At the HSE06 hybrid DFT level, F at an interstitial site adjacent to H at an interstitial site in alpha-quartz silicon(IV) oxide [#154] (lowest-energy configuration for each charge state) (remark: the supercell may bias an open shell's anisotropy; not checked against measurements) shows a lowest principal value of the elastic dipole (positive if it expands the crystal) (charge +1, Fermi level at the valence band top) of -4.1 eV, a middle principal value of the elastic dipole (positive if it expands the crystal) (charge +1, Fermi level at the valence band top) of -0.2 eV and a highest principal value of the elastic dipole (positive if it expands the crystal) (charge +1, Fermi level at the valence band top) of 10.6 eV.
According to DFT (PBEsol), Al replacing Si in C11b moly disilicide (remark: not checked against measurements) has a lowest principal value of the elastic dipole (positive if it expands the crystal) of 0.7 eV, a middle principal value of the elastic dipole (positive if it expands the crystal) of 0.7 eV and a highest principal value of the elastic dipole (positive if it expands the crystal) of 7.3 eV.